First-principles data

| crystal | symmetry | system | functional | remark | result |
|---|---|---|---|---|---|
| otherwise bare AlN(10-10) | - | reaction NH2* → NH* + H* (decomposition of an adsorbed fragment; the group's H moves to a surface N atom that is three or more bonds from its site, and its N atom bonds to a surface Al atom that is two bonds from its site) at two bonded surface atoms (Al-NH2 and N-H), 1.23 nm² surface cell | rev-vdW-DF2//r2SCAN+rVV10 | not checked against measurements; the initial surface has a lower form | ΔE_rxn 0.42 eV |
| reaction Ti(CH3CH(CH3)O)3(NH)* → Ti(CH3CH(CH3)O)3* + NH* on N/Ti-terminated TiN(100) | - | - | harmonic transition-state theory on optB88-vdW//rev-vdW-DF2 | the same calculation in rev-vdW-DF2 missed its lab check on barriers | log10(k_f/s⁻¹) at 200 °C -10.9; log10(k_f/s⁻¹) at 300 °C -6.6; log10(k_f/s⁻¹) at 400 °C -3.7; log10 k_b (s⁻¹ per site, unit coverages) at 300 °C 7.7 |
| amorphous phase of InGaZnO4 (270 K/ps quench) | - | Ga atom (bonded to 4 O; 3.17 Å from the defect) at interstitial H (charge -1; as a hydroxyl; nearest metals Ga at 2.4 Å, In at 2.5 Å, Zn at 2.6 Å, In at 2.7 Å and Zn at 2.7 Å) | r2SCAN meta-GGA | such values missed their lab check; a learned potential made the glass; it may ionize in a larger cell; metals trap two of the electrons, and in HSE06 such forms are almost never as stable as charge +1; includes a lasting rearrangement of the glass | C_Q (e²qQ/h) of ⁷¹Ga 20.9 MHz; quadrupolar asymmetry parameter η_Q 0.40 |
| the aqueous equilibrium [Co(H2O)6]²⁺ + HPO4²⁻ ⇌ [Co(HPO4)(H2O)5] + H2O | - | ligand, in any protonation state: phosphate | LC-ωPBE-D3(BJ)/SMD//B3LYP-D4 with no outer waters | the same calculation in ωB97M-V/SMD missed its lab check; the method's mean absolute error on like measurements is 8.8 log units; a structure keeps a stray imaginary mode | log stability constant (log₁₀ K) at 25 °C 13.1 |
| orthorhombic antipolar HfO2 (space group No. 61, Pbca) containing titanium on 37.5% of its cation sites | - | fully relaxed Hf20Ti12O64 supercell, one special quasi-random structure | HSE06 on r2SCAN+rVV10 geometries | not checked against measurements | energy difference from the monoclinic phase, E − E_monoclinic 103.3 meV per formula unit |
| lutetium–hafnium neutral-atom pair in isolation | - | classical trajectories on the repulsive branch of the lowest potential curve found, at the stated c.m. energy | scalar-relativistic PBE0 | not checked against measurements | diffusion cross-section Q⁽¹⁾ at E = 100 eV 5.07 Å²; diffusion cross-section Q⁽¹⁾ at E = 300 eV 3.38 Å²; diffusion cross-section Q⁽¹⁾ at E = 1000 eV 2.05 Å²; diffusion cross-section Q⁽¹⁾ at E = 3000 eV 1.23 Å² |
| aqueous [CoF2(OH)(H2O)3] | - | octahedral, singlet | B3LYP-D4/C-PCM with no outer waters | a closed shell was kept, though an open one is lower | highest ν_harm 3798 cm⁻¹ |
| gas-phase proton-transfer reaction IrH(CO)4 + HCOOH → Ir(HCOO)(CO)4 + H2 | - | - | PBE0-D3(BJ)//ωB97X-D3(BJ) | the same calculation in ωB97M-V missed its lab check on transition metals' reaction enthalpies | ΔH of reaction at 298 K 62.9 kJ mol⁻¹ |
| Al | Fm-3m | cleavage through a sheet of Pb on Al sites in the (111) plane, 3.63 Pb per nm² or 1 per 4 primitive cells of the plane, neutral cell, cut between atomic planes 2.30 Å apart | r2SCAN meta-GGA | - | traction at a rigid opening displacement of 0.25 Å 6.85 GPa; traction at a rigid opening displacement of 0.45 Å 8.31 GPa; traction at a rigid opening displacement of 0.65 Å 7.86 GPa; traction at a rigid opening displacement of 0.9 Å 6.68 GPa; traction at a rigid opening displacement of 1.4 Å 4.31 GPa; traction at a rigid opening displacement of 2.2 Å 2.04 GPa |
| I atom loss from gaseous TaOI to form TaO | - | - | r2SCAN-D4//ωB97X-D3(BJ) | not checked against measurements; includes a large, rough spin-orbit shift; a ground state's spin is unsure | bond strength (BDE, 0 K) 3.22 eV |
| SiI2CH3(a) → CH3(a) + SiI2(a) at the Si-terminated NbSi2(10-12) surface | - | - | harmonic transition-state theory on r2SCAN+rVV10//rev-vdW-DF2 | the same calculation in rev-vdW-DF2 missed its lab check on barriers; the surface itself rearranges | log10 k_b (s⁻¹ per site, unit coverages) at 300 °C -0.4 |
| slab model of the monoclinic ZrO2 (100) surface (P21/c, free-standing, 6 cation layers) | - | ε_∥ = +3% (biaxial), no surface passivation | r2SCAN on r2SCAN+rVV10 geometries | not checked against measurements | surface energy γ (mean of both faces, relative to the equally strained crystal) 1.62 J m⁻²; total energy referenced to the zero-strain bulk monoclinic phase (space group P21/c) 554.5 meV per cation; energy of the bulk counterpart under the same strain above the strain-free bulk P21/c phase 59.9 meV per cation; abs. face-to-face vacuum-level offset 0.00 eV |
| the gas-phase ion-pair formation e⁻ + GaMe2(OH2) → GaMe2⁻ + H2O⁺ + e⁻ | - | - | r2SCAN-D4//ωB97X-D3(BJ) | not checked against measurements | thermochemical threshold at 0 K 11.81 eV |
| Rh(cyclo-C(CH2)CHCHCHCH)* → Rh* + cyclo-C(CH2)CHCHCHCH* on Rh(111) | - | - | r2SCAN+rVV10//rev-vdW-DF2 | the same calculation in rev-vdW-DF2 missed its lab check; the saddle has no imaginary mode on a rigid slab; the slab's lower magnetic state isn't used | transition-state energy relative to the adsorbed reactant 0.41 eV |
| unsupported 12-cation-layer (001) slab cleaved from ferroelectric o-HfO2 (Pca21) | - | polar c axis, OH⁻ groups added to the positive face and H⁺ ions to the negative face, 1 of each per 26 Å² surface cell | r2SCAN+rVV10 | not checked against measurements | polar displacement in the middle of the film as a fraction of the bulk value, along the bulk displacement direction 109 %; in-plane polar displacement of cations relative to anions at the film centre (magnitude) 0.002 Å; relative cation–anion displacement at the centre of the film (positive for cations shifted towards the positive surface) 0.313 Å |
| bare Ru(0001) surface | - | reaction HfCp(OMe)3 → Hf(C5H5)(OMe)2* + OMe* (HfCp(OMe)3 = (cyclopentadienyl)trimethoxohafnium) at a full inhibitor layer of acetic acid (bound by AcOH → C2H3O2* + ½ H2; 7.6 per nm²), 1.57 nm² supercell | rev-vdW-DF2//r2SCAN+rVV10 | not checked against measurements; from a constrained structure, not a true saddle; the inhibitors move aside, over an unknown barrier | energy of the transition state with respect to the separated reactants 4.06 eV; E_a from the adsorbed state 4.51 eV; ΔE_TS = E_TS(with inhibitor) − E_TS(without inhibitor), best site on each surface 5.92 eV |